{"formula": "Sr2CrO4Cl", "sg": "Pbcm", "case": "Te substituting for Cl, 1 in 4", "xc": "r²SCAN", "net spin magnetization integrated over the cell [μB]": 3, "highest spin magnetic moment among all atomic sites [μB]": 0.676}
{"formula": "Al₃GaN₄", "sg": "P-42m, #111", "case": "neutral N self-interstitial, biaxially strained by -3% in the (001) plane, cell of 32 atoms", "xc": "PBEsol", "net spin magnetization integrated over the cell [μB]": 1, "highest spin magnetic moment among all atomic sites [μB]": 0.404}
{"formula": "Ga2NP", "sg": "P3m1", "case": "neutral N vacancy (site 1 of 3), 36-atom cell", "xc": "PBEsol", "remark": "doubtful", "net spin magnetization integrated over the cell [μB]": 0.249, "highest spin magnetic moment among all atomic sites [μB]": 0.026}
{"formula": "Ge3Si3N8", "sg": "R3", "case": "neutral Ge vacancy, 28-atom cell", "xc": "PBE", "net spin magnetization integrated over the cell [μB]": 4, "highest spin magnetic moment among all atomic sites [μB]": 0.731}